Formula; System; Theory; Remark; Mean ICOHP for S-Ti pairs where the added S binds to 3 Ti [eV]; Mean BO(S–Ti) by ICOBI, added S bonded to 3 Ti
initially bare rutile TiO2(110), after replacing 5.2 O per nm² by S; 1.15 nm² cell; r2SCAN+rVV10; "from a provisional projection; sensitive to the slab's thickness"; -3.17; 0.66